Computed values

LaRh3BP (Cmcm) by DFT (r2SCAN) → mean atoms-in-molecules (AIM) charge on La 1.60 e, mean atoms-in-molecules (AIM) charge on Rh -0.46 e, mean atoms-in-molecules (AIM) charge on B 0.09 e, mean atoms-in-molecules (AIM) charge on P -0.32 e
Ca₂FePtO₆ (P2₁/c, No. 14) by r²SCAN+U → maximum spin moment within an atomic sphere 3.89 μ_B, energy difference E_non-AM − EAM between the most stable non-altermagnetic and altermagnetic orders -18 meV per magnetic atom
C6H8CdCl2N2 (P21/m) by r²SCAN+rVV10 → modulus of rigidity 6.2 GPa, modulus of elasticity in tension 16.6 GPa, Poisson's ratio (μ) 0.34, D_calc 2.24 g/cm³, inverse volume compressibility 15.6 GPa, universal anisotropy factor AU 2.6
Sc₃PtAu₂In₃ (P-62m, No. 189) by DFT (r2SCAN) → modulus of rigidity 46.2 GPa, modulus of elasticity in tension 121 GPa, Poisson's ratio (μ) 0.31, D_calc 9.83 g/cm³, inverse volume compressibility 103 GPa, universal anisotropy factor AU 1.3
Ba₂BiAlS₅ (Cmc2₁, No. 36) by r²SCAN+rVV10 → convex hull distance ΔE_hull 33 meV atom⁻¹, energy of cohesion 4.55 eV/atom, D_calc 4.67 g/cm³, energy of formation including the spin-orbit interaction -1.611 eV/atom
Fr₃RhF₆ (Fm-3m, No. 225) by hybrid DFT (HSE06) → computed bandgap 4.68 eV
Sc₃MgC (Pm-3m, No. 221) by DFT (r2SCAN) → volume per atom 19.6 Å³/atom
Sr₅Mg₂Sb₅F (Cmcm, No. 63) by r²SCAN+rVV10 → average QTAIM atomic volume of Sr 20.4 Å^3, average QTAIM atomic volume of Mg 8.0 Å^3, average QTAIM atomic volume of Sb 51.3 Å^3, average QTAIM atomic volume of F 16.9 Å^3
Pb5MnSb2O11 (Cmcm) by r²SCAN+U → formation energy per atom -1.58 eV/atom
ScMg₂Rh₃ (P-3m1, No. 164) by DFT (r2SCAN) → modulus of rigidity 65.5 GPa, modulus of elasticity in tension 169 GPa, Poisson's ratio (μ) 0.29, D_calc 7.28 g/cm³, inverse volume compressibility 136 GPa, universal anisotropy factor AU 0.03
LaIrGa₆ (P4/mmm, No. 123) by DFT (r2SCAN) → number of electrons in occupied 5d states per La atom 2.1, band center ε_5d − EF of occupied La states -2.67 eV, number of electrons in occupied 4f states per La atom 0.2, band center ε_4f − EF of occupied La states -1.35 eV, number of electrons in occupied 5d states per Ir atom 8.1, band center ε_5d − EF of occupied Ir states -2.88 eV
SrH2 (P63/mmc) by DFT (r2SCAN) → computed direct band gap 3.51 eV